DFT (r2SCAN) gives Be<sub>6</sub>AsP<sub>3</sub> [I4<sub>1</sub>md] a heat of formation of -0.29 eV/atom.

DFT (r2SCAN) gives Co<sub>7</sub>Ge [Pm-3] a ρ of 8.93 g/cm³, an E<sub>coh</sub> per atom of 4.51 eV/atom and a DOS at the Fermi level of 1.095 per eV per atom.

DFT (r2SCAN) gives GeMoO<sub>5</sub> [Ima2] a theoretical bandgap energy of 3.14 eV.

DFT (r2SCAN) gives V<sub>6</sub>Mo<sub>13</sub>N<sub>20</sub> [P-31m] a mean atomic volume of 9.9 Å^3/atom.

Measurements on CaNbO2N (Pnma) find an optical gap of 1.9 eV (powder, diffuse reflectance onset). G0W0 with the Bethe-Salpeter equation (from r2SCAN) predicts that CaNbO<sub>2</sub>N (calcium niobium oxynitride) [Pmc2<sub>1</sub>] has a theoretical optical bandgap at the G0W0/BSE level of 2.70 eV, a lowest G₀W₀-BSE excitation energy at Q = 0 of 2.70 eV and a theoretical E<sub>b</sub> of the optical-gap exciton of 0.27 eV.

As measured, Fe2O3 (hematite (α), R-3c) has a Néel temperature of 675 °C. r2SCAN+U linear response, Monte Carlo predicts that Fe<sub>2</sub>O<sub>3</sub> (ferric oxide) [Pmma] (transition: Néel) has a linear-response Néel temperature T<sub>N</sub> of 759 K.

r2SCAN+rVV10 predicts that Cd<sub>2</sub>AlAsS<sub>2</sub> [R3m] has a magnetization M of 0.00 μB/atom.

DD-RSH-CAM with spin-orbit coupling gives Zn<sub>2</sub>Ti<sub>3</sub>O<sub>8</sub> [P6<sub>3</sub>mc] a theoretical bandgap energy of 5.26 eV.